First-principles data

NbTa$_2$W$_5$ in Pmm2, No. 25, neutral W monovacancy ($\mathrm{V_{W}}$) (site 2 of 3), supercell size: 32 atoms, reference: pure elements
functional: PBEsol
energy of formation: 3.94 eV

Co$_2$Ge$_3$O$_8$ in C2/m, No. 12, (100) surface plane, 4.8 Å thin film
functional: PBEsol
surface energy σ: 0.47 J/m²

Mg2PdSn2 in I41/amd, (001) surface, 14.7 Å film
functional: HISS
electronic DOS in a window of about ±0.2 eV centered on the Fermi energy: 0.320 states/eV per atom

ordered PtSe$_{1.8}$Te$_{0.2}$ in P3m1, No. 156, neutral Se monovacancy ($\mathrm{V_{Se}}$) (site 3 of 9), supercell size: 45 atoms, reference: pure elements
functional: OFR2
remark: doubtful: it includes the strain energy of another functional's geometry
energy of formation: 1.55 eV